We ran LDA on 2D NbOClBr (NbOI2 prototype), Cl top / Br bottom (uniform P reversal, clamped lattice) (remark: not checked against measurements) and found that its uniform polarization reversal barrier is 0.71 meV per 8-atom cell.